DFT results

compound; space group; system; functional; remark; ⁶³Cu isotropic hyperfine constant [MHz]
monoclinic HfO2; P21/c; Sc_Hf–Cu_i, charge +1, spin 1/2, about C1 symmetry, nucleus: Cu with 4 O at 1.90 to 1.93 Å, 1 Sc at 2.51 Å and 1 Hf at 2.59 Å, part of the defect and with the most spin; r2SCAN on HSE06 geometries; "transition-metal guests' couplings missed their lab check; much of the isotropic part may be the PAW potential's error; the orbital term is left out, and may be large"; -347